Calculated properties

* C3HfNbW2 (R3m), neutral Nb vacancy defect, simulation box of 28 atoms: r2SCAN density of states within about 0.4 eV of the Fermi level 0.318 states/eV per atom
* delta-AuSn: r2SCAN density of states within about 0.4 eV of the Fermi level 0.293 states/eV per atom
* (10-10) C3TaZr2 surface (P-3m1), 11.2 Å thick layer: r2SCAN density of states within about 0.2 eV of the Fermi level 0.323 states/eV per atom
* (100) Al2NiPt surface (Pmn21), 8.3 Å thick layer: PBE+rVV10L work function 4.82 eV
* MoN2V (P63/mmc), neutral antisite vanadium on the Mo sublattice, simulation box of 32 atoms: PBE density of states within about 0.4 eV of the Fermi level 0.311 states/eV per atom
* NbO5Ta (P2/m), H at the O position (site 6 of 6), x_H = 10%: r2SCAN calculated widest gap near the Fermi level 2.983 eV, calculated gap between filled and empty levels 0.000 eV
* (110) C1b MnPtSb surface, 10.9 Å thick layer: PBEsol density of states within about 0.2 eV of the Fermi level 0.371 states/eV per atom, spin polarisation near the Fermi level 53.71 %, largest spin moment on one atom 3.909 μB
* alpha-lithium aluminate (R-3m), neutral O vacancy defect, simulation box of 28 atoms: PBE calculated widest gap near the Fermi level 4.356 eV, calculated gap between filled and empty levels 4.356 eV
* PPbSY, slab model of the (110) surface, approximately 12 Å thick, indexed in the ordered unit cell, with In on the outermost Y sites: PBE density of states within about 0.2 eV of the Fermi level 0.251 states/eV per atom
* InSbSe2Te, Sn substituting for Sb in a sheet, 25% Sn: PBE+D3 (remark: doubtful) work function 4.91 eV
* Al3As4Ga (P-43m): PET-OMat-S+D3(BJ) (machine-learned potential) shear modulus (Hill average) 39.65 GPa, Young's modulus (Hill average) 100.4 GPa, energy of mixing from AlAs and GaAs in the F-43m structure 0.702 meV/atom, Poisson's ratio (Hill average) 0.266, Vickers hardness (empirical estimate) 5.986 GPa, longitudinal speed of sound in a polycrystal 5.509 km/s
* ilmenite lithium niobate, H at the O position, on 1 of 24 sublattice sites: r²SCAN+D3(BJ) (remark: doubtful: it includes the strain energy of another functional's geometry) substitution energy 4.99 eV
* GeN4Si2 (P21/m), neutral antisite Ge on the Si sublattice (site 1 of 2), 28-atom supercell, referenced to the pure elements: r2SCAN defect formation energy 2.74 eV
* InAlAsP (Pmm2), neutral In vacancy, 32-atom cell: PBEsol (remark: doubtful: the moment doesn't fit the electron count, so bands are partly filled on this k-mesh) net spin moment of the cell 0.719 μB, largest spin moment on one atom 0.082 μB
* ZrTiN2 (R-3m), neutral O interstitial, 32-atom cell: LDA largest shift of a host atom 0.242 Å
* Al5BO (C2): SCAN (remark: doubtful: it includes the strain energy of another functional's geometry) energy of mixing from B6O and Al6O in the R-3m structure 115.0 meV/atom
* Cr23C6-type B6Co23, neutral C at an interstitial site, supercell of 29 atoms, under cobalt-rich conditions: vdW-DF-cx (remark: doubtful: it includes the strain energy of another functional's geometry) defect formation energy 0.59 eV
* Se4TaW (P-6m2), P at the Se position (next to 3 Ta), on 1 of 16 sublattice sites: TPSS density of states within about 0.4 eV of the Fermi level 0.372 states/eV per atom
* Ge2N4Si (Cc), neutral N vacancy defect (site 4 of 4), simulation box of 28 atoms: r2SCAN net spin moment of the cell 1 μB, largest spin moment on one atom 0.101 μB
* AlInN4Sc2 (Pmm2): PBEsol calculated widest gap near the Fermi level 1.188 eV, calculated gap between filled and empty levels 1.188 eV
* 4H-tin diselenide, 2D sheet, 3L: LDA (remark: doubtful) ionization potential 6.14 eV
* GeSe2, (110) film, about 7 Å thick: HSE06 calculated band gap 0.00 eV
* (010) MoTa surface (Cmmm), 13.8 Å thick layer: PBEsol work function 4.74 eV
* anatase-type ZrO2 (I41/amd), (001) surface, 13.5 Å film: PBE ionization potential 5.92 eV